Computed values

Compound	System	Method	Remark	Nuclear quadrupole coupling constant C_Q of ⁶⁷Zn [MHz]
InGaZnO₄ in the amorphous phase	Zn atom (bonded to 4 O; 3.58 Å from the defect) at an O vacancy holding one H (charge +1; as H on metal; the missing O was bonded to 1 Ga and 2 Zn; nearest metals Ga at 1.7 Å, Zn at 2.2 Å, Zn at 2.3 Å, Ga at 3.2 Å and Ga at 3.4 Å)	LAK on r²SCAN geometries	such values missed their lab check; a learned potential made the glass	31.9